Calculated properties

- thiophene adsorbed on bare RuAl(110), coverage 1.00 per nm², intact: r2SCAN+rVV10 (remark: at best metastable, as a reacted form is lower in r2SCAN+rVV10) deformation energy of the surface 0.56 eV, adsorbate contribution to the deformation energy 3.16 eV, interaction energy between the distorted adsorbate and distorted surface -5.94 eV, E_ads,nl (nonlocal dispersion part of the adsorption energy) -0.58 eV
- RuCp2 adsorbed on bare β-Ga2O3(010), coverage 0.73 per nm², intact: r2SCAN+rVV10 (remark: the surface is metastable, as it has a lower form) deformation energy of the surface 0.72 eV, adsorbate contribution to the deformation energy 0.42 eV, interaction energy between the distorted adsorbate and distorted surface -2.40 eV, E_ads,nl (nonlocal dispersion part of the adsorption energy) -0.60 eV
- GaMe3 adsorbed on bare bixbyite Y2O3(111), coverage 0.52 per nm², intact: r2SCAN+rVV10 deformation energy of the surface 0.21 eV, adsorbate contribution to the deformation energy 0.53 eV, interaction energy between the distorted adsorbate and distorted surface -2.93 eV, E_ads,nl (nonlocal dispersion part of the adsorption energy) -0.40 eV
- NbCl₅/α-Al₂O₃(0001) adsorption system, bare surface, coverage 0.73 per nm², intact: r2SCAN+rVV10 (remark: at best metastable, as a reacted form is lower in r2SCAN+rVV10) deformation energy of the surface 2.83 eV, adsorbate contribution to the deformation energy 5.06 eV, interaction energy between the distorted adsorbate and distorted surface -10.90 eV, E_ads,nl (nonlocal dispersion part of the adsorption energy) -0.68 eV, adsorption-induced change in zero-point energy 0.05 eV, maximum adsorbate vibrational wavenumber (harmonic approximation) 440 cm⁻¹
- SiMe3Cl adsorbed on hydroxylated monoclinic HfO2(-111), with 2.3 terminal OH, 2.3 bridging OH and 2.3 H2O per nm², coverage 0.76 per nm², intact: r2SCAN+rVV10 deformation energy of the surface 0.08 eV, adsorbate contribution to the deformation energy 0.03 eV, interaction energy between the distorted adsorbate and distorted surface -0.79 eV, E_ads,nl (nonlocal dispersion part of the adsorption energy) -0.37 eV
- Mo(NMe2)4 adsorbed on amorphous SiO2 with 4.1 OH per nm², coverage 0.69 per nm², intact: r2SCAN+rVV10 (remark: one small patch, and a learned potential made the glass; the surface is metastable, as it has a lower form; at best metastable, as a reacted form is lower in r2SCAN+rVV10) deformation energy of the surface 0.35 eV, adsorbate contribution to the deformation energy 0.27 eV, interaction energy between the distorted adsorbate and distorted surface -1.99 eV, E_ads,nl (nonlocal dispersion part of the adsorption energy) -0.57 eV
- Cl₂ at the mono-H-terminated Si(111) surface, one H per topmost Si, coverage 0.87 per nm², intact: r2SCAN+rVV10 (remark: at best metastable, as a reacted form is lower in r2SCAN+rVV10) deformation energy of the surface 0.03 eV, adsorbate contribution to the deformation energy 0.02 eV, interaction energy between the distorted adsorbate and distorted surface -0.28 eV, E_ads,nl (nonlocal dispersion part of the adsorption energy) -0.14 eV, adsorption-induced change in zero-point energy 0.01 eV, maximum adsorbate vibrational wavenumber (harmonic approximation) 447 cm⁻¹
- O3 adsorbed on a free monolayer of MoS2, with one top S in 16 missing, coverage 0.72 per nm², intact: r2SCAN+rVV10 (remark: at best metastable, as a reacted form is lower in r2SCAN+rVV10) deformation energy of the surface 0.89 eV, adsorbate contribution to the deformation energy 1.04 eV, interaction energy between the distorted adsorbate and distorted surface -4.31 eV, E_ads,nl (nonlocal dispersion part of the adsorption energy) -0.32 eV, adsorption-induced change in zero-point energy 0.06 eV, maximum adsorbate vibrational wavenumber (harmonic approximation) 937 cm⁻¹
- HfCl4 adsorbed on bare wurtzite ZnO(10-10), coverage 0.75 per nm², intact: r2SCAN+rVV10 deformation energy of the surface 2.74 eV, adsorbate contribution to the deformation energy 4.06 eV, interaction energy between the distorted adsorbate and distorted surface -10.85 eV, E_ads,nl (nonlocal dispersion part of the adsorption energy) -0.63 eV, adsorption-induced change in zero-point energy 0.04 eV, maximum adsorbate vibrational wavenumber (harmonic approximation) 298 cm⁻¹
- NO on hydroxylated anatase TiO₂(001) with 4.7 terminal OH per nm², coverage 0.78 per nm², intact: r2SCAN+rVV10 (remark: the real surface's reconstruction is left out) deformation energy of the surface 0.08 eV, adsorbate contribution to the deformation energy 0.00 eV, interaction energy between the distorted adsorbate and distorted surface -0.38 eV, E_ads,nl (nonlocal dispersion part of the adsorption energy) -0.14 eV, adsorption-induced change in zero-point energy 0.04 eV, maximum adsorbate vibrational wavenumber (harmonic approximation) 1947 cm⁻¹
- HfCl₄ on AlN(0001) covered by F at three-quarters of a monolayer, counted per top Al atom, coverage 1.00 per nm², intact: r2SCAN+rVV10 (remark: the slab has an unscreened polarization field; a bond of the surface opens) deformation energy of the surface 1.63 eV, adsorbate contribution to the deformation energy 1.38 eV, interaction energy between the distorted adsorbate and distorted surface -6.42 eV, E_ads,nl (nonlocal dispersion part of the adsorption energy) -0.50 eV, adsorption-induced change in zero-point energy 0.03 eV, maximum adsorbate vibrational wavenumber (harmonic approximation) 405 cm⁻¹
- F2 adsorbed on 4H-SiC(0001), with one OH on each top Si atom, coverage 1.02 per nm², intact: r2SCAN+rVV10 (remark: an idealized termination; at best metastable, as a reacted form is lower in r2SCAN+rVV10) deformation energy of the surface 0.01 eV, adsorbate contribution to the deformation energy 0.01 eV, interaction energy between the distorted adsorbate and distorted surface -0.20 eV, E_ads,nl (nonlocal dispersion part of the adsorption energy) -0.07 eV, adsorption-induced change in zero-point energy 0.01 eV, maximum adsorbate vibrational wavenumber (harmonic approximation) 877 cm⁻¹
- C2H6 adsorbed on bare C54-TiSi2(001), coverage 0.64 per nm², intact: r2SCAN+rVV10 (remark: the thin slab distorts; the surface is metastable, as it has a lower form) deformation energy of the surface 0.03 eV, adsorbate contribution to the deformation energy 0.02 eV, interaction energy between the distorted adsorbate and distorted surface -0.48 eV, E_ads,nl (nonlocal dispersion part of the adsorption energy) -0.19 eV
- NO/H(1 ML, fcc)/Ru(0001), coverage 0.99 per nm², intact: r2SCAN+rVV10 (remark: a bond of the surface opens) deformation energy of the surface 1.27 eV, adsorbate contribution to the deformation energy 0.15 eV, interaction energy between the distorted adsorbate and distorted surface -2.76 eV, E_ads,nl (nonlocal dispersion part of the adsorption energy) -0.18 eV, adsorption-induced change in zero-point energy 0.07 eV, maximum adsorbate vibrational wavenumber (harmonic approximation) 1522 cm⁻¹
- Hf(NMe2)4 adsorbed on a free monolayer of WS2, coverage 0.72 per nm², intact: r2SCAN+rVV10 deformation energy of the surface 0.00 eV, adsorbate contribution to the deformation energy 0.10 eV, interaction energy between the distorted adsorbate and distorted surface -0.81 eV, E_ads,nl (nonlocal dispersion part of the adsorption energy) -0.65 eV
- Cl atom adsorbed on the clean Co(0001) surface, coverage 1.19 per nm²: r2SCAN+rVV10 deformation energy of the surface 0.09 eV, interaction energy between the distorted adsorbate and distorted surface -4.09 eV, E_ads,nl (nonlocal dispersion part of the adsorption energy) -0.18 eV, adsorption-induced change in zero-point energy 0.03 eV, maximum adsorbate vibrational wavenumber (harmonic approximation) 309 cm⁻¹